First-principles data

| crystal | symmetry | case | method | remark | result |
|---|---|---|---|---|---|
| amorphous indium gallium zinc oxide with an atomic ratio of In:Ga:Zn = 1:2:1 | - | O atom (neighbours Ga at 1.85 Å (which has 4 O), Ga at 1.87 Å (4 O), Zn at 1.99 Å (3 O); 2.55 Å from the defect) at an O vacancy (charge 0; the missing O was bonded to 1 In, 2 Ga and 1 Zn; nearest metals In at 1.4 Å, Ga at 1.8 Å, Zn at 2.5 Å, Ga at 2.5 Å and Ga at 3.5 Å), convolved with a 1 eV broadening function, energies calibrated on the observed peak of ZnO | LAK with a full core hole on r²SCAN geometries | such values missed their lab check; a learned potential made the glass | oxygen K-edge photoabsorption onset (defined by σ reaching 0.25 Mb) 532.62 eV; center of mass of the O K-edge XAS spectrum between 528 and 548 eV 538.50 eV; photon energy of the 1st of 2 absorption maxima at the oxygen K edge 535.7 eV; O K-edge absorption peak energy (2nd of 2 peaks) 542.6 eV |
| sp²-bonded amorphous BN | - | one NH3 molecule, at one cell's bottleneck, in a ring of 7 B and 7 N atoms, centred 1.29 Å from the nearest atom of the undisturbed glass, closest contact N to B 1.45 Å, at the transition state | r²SCAN+rVV10 | the glass is a bond-switching model; bonds of the glass change; for the intact gas, which may also react with the glass; a lower path may be missing | net AIM charge on the molecule -0.09 e; maximum intramolecular bond length d_max 1.040 Å; max. atomic displ. (host atoms) 1.25 Å; glass strain energy 3.79 eV |
| wurtzite AlN | P63mc | Ge on Al's site next to a vacancy of N, in its lowest form at each charge | HSE06 | not checked against measurements | lowest principal value of the elastic dipole tensor for q = +1, EF = E_VBM (positive = expansive) -5.1 eV; elastic dipole P_mid (intermediate eigenvalue, positive for outward expansion of the crystal), charge +1, EF = VBM 0.4 eV; maximum eigenvalue of the elastic dipole tensor Pij for q = +1 and EF = E_VBM (positive = expansive) 7.4 eV |
| an isolated pair of neutral Li and Pt atoms | - | lowest electronic state found, relative to the separate atoms | scalar-relativistic MP2 | not checked against measurements; lacks spin-orbit coupling, which matters here | interatomic potential at 0.7 Å 122.9 eV; interatomic potential at 0.8 Å 73.38 eV; interatomic potential at 0.9 Å 44.01 eV; interatomic potential at 1 Å 26.26 eV; interatomic potential at 1.1 Å 15.51 eV; interatomic potential at 1.2 Å 8.970 eV |
| Y/F co-doped ZrO2 (antipolar o-phase, Pbca, 12.5% Y on cation sites, 6.25% F on anion sites) | - | fully relaxed, single Zr28Y4O60F4 SQS | r²SCAN+rVV10 | - | cell volume divided by the number of cation sites 34.50 Å^3 |
| dissociation of adsorbed SiCl3OH into SiCl2OH* and Cl* on Si-terminated Mo3Si(110) | - | - | rev-vdW-DF2 | this method missed its lab check; DFT didn't follow the whole path | activation energy (Ea) relative to the adsorbed reactant state 0.23 eV; apparent activation energy relative to the gas-phase reactant -0.36 eV |
| the reaction TaCl5* + AlI2* → TaCl4* + AlClI2* on Al-terminated Al3Ta(110) | - | - | optB88-vdW//rev-vdW-DF2 | the same calculation in rev-vdW-DF2 missed its lab check | barrier height from the separately adsorbed reactants 0.09 eV |
| gas-phase reaction Al(C2H5)2F → Al(C2H5)(CH2)F + CH3 | - | - | r²SCAN-D4//PBE0-D3(BJ) | not checked against measurements | heat of reaction, ΔH, at 298 K 311.1 kJ mol⁻¹ |
| gaseous TaF4(NHtBu)⁺ | - | doublet, cation of: (tert-butylamido)tetrafluorotantalum | ωB97X-D3(BJ) | the ion is at best metastable | shortest Ta–F bond length (central atom to ligand) 1.815 Å; longest Ta–F distance from the central atom to a ligand 1.862 Å; Ta-N internuclear distance 2.171 Å; F-Ta-F bond angle (min.) 95 deg; ∠(F–Ta–F)_max 156 deg; narrowest F–Ta–N angle 79 deg |
| the aqueous conversion of [FeF2(H2O)4] (octahedral, quintet) to [FeF2(H2O)2] (tetrahedral, quintet) | - | balanced by liquid water | PBE0-D3(BJ)/SMD//B3LYP-D4 with no outer waters | not checked against measurements | standard free energy change ΔG° at 25 °C 2.2 kJ mol⁻¹ |
| cubic zinc(II) selenide | - | magnesium replacing zinc (MgZn), charge state 0, defect concentration 1×10²⁰ cm⁻³, T = 300 K, within the RTA | PBEsol (partly with r²SCAN force constants) + T-matrix and Boltzmann transport | the same calculation in r2SCAN missed its lab check | 50% accumulation frequency of the lattice thermal conductivity 1.2 THz; phonon mean free path (MFP) at which cumulative κ reaches 50% of the total 180 nm |
| TiO2 in the rutile structure | - | (110) film at +1% biaxial strain, space group Imma, the ideal rutile cell's axes a ≤ b | r²SCAN+rVV10 | not checked against measurements; its symmetry isn't settled | unit-cell edge length a 4.596 Å; unit-cell edge length b 4.596 Å; c 2.980 Å; V/Z 31.47 Å^3; maximum absolute deviation of the lattice angles α, β, γ from 90° 0.9 deg |
| oxygen vacancy with 2 incorporated hydrogen atoms near the interface of amorphous Al2O3 on amorphous InGaZn4O7 | - | z = 2.2 Å into amorphous InGaZn4O7, with z = 0 at interface 1 | HISS | one site in one model; not checked against measurements | binding energy of 2 H relative to free atoms (positive = bound), in charge state +1 before and after 4.11 eV; binding energy of 2 H relative to free atoms (positive = bound), in charge state 0 before and after 5.26 eV; −ΔE for the capture of 2 free H atoms, EF at the CBM of a-InGaZn4O7 5.26 eV |
| boron carbide | No. 8 | molybdenum in an interstitial position (Mo_{i}) | r2SCAN | the spin is unsure; a lower state may be missing | μ_Mo in the PAW sphere at defect charge state q = -1 0.34 Bohr magnetons |
| gas-phase reaction GaMe2(NEt2) → GaMe2 + NEt2 | - | - | CCSD(T)//PBE0-D3(BJ) | not checked against measurements | BDE at 298 K 344.2 kJ mol⁻¹ |
| amorphous In-Ga-Zn oxide (In:Ga:Zn = 1:4:1) | - | O atom (neighbours Ga at 1.94 Å (which has 5 O), Ga at 2.00 Å (4 O), Zn at 2.02 Å (5 O), Zn at 2.06 Å (5 O); 2.85 Å from the defect) at an O vacancy (charge +1; the missing O was bonded to 3 Ga; nearest metals Ga at 1.8 Å, Ga at 2.0 Å, Ga at 2.2 Å, Ga at 3.1 Å and Zn at 3.1 Å) | HSE06 on r²SCAN geometries | not checked against measurements; a learned potential made the glass; it may ionize in a larger cell; this form is never the stable one in HSE06 | Fermi contact coupling A_iso of ¹⁷O -117 MHz; principal ¹⁷O HFCC (smallest in magnitude) -108 MHz; principal ¹⁷O hyperfine coupling constant of intermediate magnitude -109 MHz; largest-magnitude principal value of the ¹⁷O hyperfine tensor -133 MHz |
| an isolated pair of neutral Ga and Ru atoms | - | lowest electronic state found, spin-unrestricted | scalar-relativistic r²SCAN | - | spin-squared expectation value ⟨S²⟩ at 0.3 Å 0.75; spin-squared expectation value ⟨S²⟩ at 0.35 Å 3.76; spin-squared expectation value ⟨S²⟩ at 0.4 Å 3.76; spin-squared expectation value ⟨S²⟩ at 0.45 Å 3.76; spin-squared expectation value ⟨S²⟩ at 0.5 Å 0.75; spin-squared expectation value ⟨S²⟩ at 0.6 Å 0.75 |
| EtOH adsorbed on fluorinated rutile SnO2(110), with 4.7 terminal F and 4.7 bridging F per nm² | - | adsorbed without dissociation, 0.78/nm² | r²SCAN+rVV10 | - | net Bader charge of the adsorbate 0.14 e; vacuum energy level shift on adsorption -1.01 eV |
| SiH3N(C(CH3)(NCH3))(CH3)* → SiH2N(C(CH3)(NCH3))(CH3)* + H* on the Ru(10-15) surface | - | - | rev-vdW-DF2 | not checked against measurements | ΔE_rxn (species adsorbed separately) -0.28 eV |
| α-beryllia | - | zirconium replacing beryllium (ZrBe) | DD-RSH-CAM | - | luminescence band width at 300 K for capture of a hole by the defect with charge +1 0.87 eV |
| aqueous-phase Ge–Cl scission of Ge(OH)3-Cl by the OH⁻ ion | - | microsolvated by 3 extra waters, 1 mol/L etchant, associative route | r²SCAN-D4/SMD//B3LYP-D4 | this method missed its lab check | G_rel of the reactant complex (RC) at 25 °C, with the infinitely separated reactants set to zero -30.6 kJ mol⁻¹; ΔG(INT1, adduct) at 25 °C relative to separated reactants -3.4 kJ mol⁻¹; Gibbs free energy change from the separated reactants to the second intermediate, an adduct, at 25 °C -1.1 kJ mol⁻¹; product-complex free energy at 25 °C, referenced to the free reactants -80.8 kJ mol⁻¹ |
| ScIr3Si7 | R-3c | r2SCAN structure | r²SCAN with spin–orbit coupling + Boltzmann transport with a constant mean free path | not checked against measurements; its Fermi surface is small, so slight doping could change this greatly | transverse ordinary magnetoresistance Δρ/ρ0 (three-axis mean, B × mean free path = 100 T·nm) 2.2 %; transverse ordinary magnetoresistance Δρ/ρ0 (three-axis mean, B × mean free path = 1000 T·nm) 160 %; relative resistivity change from orbital motion in a longitudinal magnetic field, averaged over three axes at Bℓ = 100 T nm 0.40 %; relative resistivity change from orbital motion in a longitudinal magnetic field, averaged over three axes at Bℓ = 1000 T nm 9.9 % |
| carbon | No. 227 | under uniaxial tension along [210], all other stress components relaxed | r2SCAN | - | transverse strain ε_[001] under an applied tensile strain of 1% -0.1 %; transverse strain ε_[001] under an applied tensile strain of 2.5% -0.2 %; transverse strain ε_[001] under an applied tensile strain of 5% -0.4 %; transverse strain ε_[001] under an applied tensile strain of 7.5% -0.6 %; transverse strain ε_[001] under an applied tensile strain of 10% -0.8 %; transverse strain ε_[001] under an applied tensile strain of 12.5% -0.9 % |
| monoclinic HfO2(001) ALD starting surface with 7.6 bridging hydroxyls (OH) per nm² | - | reaction O-H* + AlMe2Cl → O-AlMeCl* + CH4 (first ligand exchange), periodic surface cell, 1.06 nm² | RPBE//r²SCAN+rVV10 | r2SCAN+rVV10 missed its lab check on barriers | transition-state energy relative to the adsorbed state 0.46 eV; transition-state energy relative to the separated reactants -0.27 eV; activation energy of the reverse reaction starting from the adsorbed products 2.22 eV |
| diamond cubic silicon | - | germanium-vacancy complex (VSi–GeSi), total magnetic moment 0 μB for q = +2 and 1 μB for q = +1 | DD-r²SCAN + one-dimensional multiphonon theory with HSE06 coupling | such values missed their lab check badly, and real capture can be far faster | direct nonradiative multiphonon hole capture cross section at T = 300 K, initial charge state +1 5.3e-17 cm² |
| SiMe3F adsorbed on bare α-Al2O3(0001) | - | coverage 0.73 per nm², reacted: split into SiC2H6F (on Al and O) and CH3 (on Al), 1 Si-C bond opened | rev-vdW-DF2//r²SCAN+rVV10 | not checked against measurements; other products may be lower | E_ads for reactive adsorption from the gas phase (negative if exothermic) -1.43 eV |
| ScAl7N8 | Cm | Y on Al's site, an ordered alloy, on the 2a site with 4 N neighbours at a mean 1.91 Å | r2SCAN | - | QTAIM charge of the Y atom with the defect in the 0 charge state 1.98 e |
| amorphous indium gallium zinc oxide with an atomic ratio of In:Ga:Zn = 2:1:2 | - | In atom (bonded to 4 O; to 5 O without the defect; 2.40 Å from the defect) at an O vacancy holding one H (charge +1; as H on metal; the missing O was bonded to 1 In, 1 Ga and 1 Zn; nearest metals Ga at 1.6 Å, Zn at 2.0 Å, In at 2.4 Å, Zn at 3.5 Å and Zn at 3.7 Å) | LAK on r²SCAN geometries | such values missed their lab check, which had only other elements; a learned potential made the glass | ¹¹⁵In quadrupolar coupling constant C_Q 265 MHz |
| the reaction C6H6* → cyclo[CCHCHCHCHCH]* + H* on Si-terminated C54-TiSi2(111) precovered with 18.4 Si per nm² | - | 1.36 nm² cell | rev-vdW-DF2 | this method missed its lab check on clean surfaces' barriers; the surface itself rearranges; the layer rearranges into a lower form than its reference; an adsorbed state may be short-lived; the layer is metastable; only an estimate, as no saddle converged | activation energy (Ea) relative to the adsorbed reactant state 0.70 eV; activation energy of the reverse reaction from the separately adsorbed products 1.92 eV |
| gas-phase reaction Hf(N(CH3)2)4 + cyclo[NHSiH2NHSiH2] → Hf(NHSiH2NHSiH2N(CH3)2)(N(CH3)2)3 | - | second reactant: a molecular model of a silazane ring of two Si; surface modeled: silicon nitride | transition-state theory with Eckart tunneling on PBE0-D3(BJ)//ωB97X-D3(BJ) | not checked against measurements; a structure keeps a stray imaginary mode; overstated, as the saddle lies below the reactants | log10 of the high-pressure-limit rate constant (cm³ molecule⁻¹ s⁻¹) at 100 °C -9.6; log10 of the high-pressure-limit rate constant (cm³ molecule⁻¹ s⁻¹) at 200 °C -9.8; log10 of the high-pressure-limit rate constant (cm³ molecule⁻¹ s⁻¹) at 300 °C -10.7; log10 of the high-pressure-limit rate constant (cm³ molecule⁻¹ s⁻¹) at 400 °C -11.5 |
| intermediate in the gas-phase exchange of ligands between Co(CH2CHCH2)(CO)3 and AlCl3 to give CoCl(CO)3 and Al(CH2CHCH2)Cl2 | - | singlet state, after bond formation but before bond cleavage | PW6B95-D3(BJ)//ωB97X-D3(BJ) | not checked against measurements | enthalpy relative to the separated reactants at 298 K -37.4 kJ mol⁻¹ |
| gas-phase dissociative ionization e⁻ + Ti(NH2)(NMe2) → Ti(NMe2) + NH2⁺ + 2 e⁻ | - | - | r²SCAN-D4//ωB97X-D3(BJ) | not checked against measurements; a structure keeps a stray imaginary mode; a ground state's spin is unsure | thermodynamic energy threshold E_thr at 0 K 15.09 eV |